First-principles data

a-InGaZnO₄ (low density, 4.75 g/cc), O atom (bonded to 4 In; 3.36 Å from the defect) at interstitial H (charge -1; as H on metal; nearest metals Zn at 1.7 Å, In at 2.2 Å, In at 2.2 Å, Ga at 2.9 Å and In at 3.3 Å); r²SCAN (remark: not checked against measurements; a learned potential made the glass; usually not the lowest form at this charge; includes a lasting rearrangement of the glass; without the cell's charged background, about 0.2 eV higher per unit of positive charge; with the core hole its sign may differ); initial-state ΔBE(O 1s) vs. the O mean in the defect-free film: 0.00 eV; ΔE_B(O 1s, initial state) with respect to the same site in the defect-free cell: -0.29 eV